DFT results

Q: What does r²SCAN give for ordered Mg₀.₂₅Zn₀.₇₅Te (space group P4̄3m) (ε_biax = -1.5% in the (110) plane)?
A: The lowest optical phonon frequency at Γ (imaginary shown as negative) is 53.83 cm⁻¹, the mean clamped-ion dielectric constant is 7.033 and the long-wavelength index of refraction (isotropic average) is 2.652.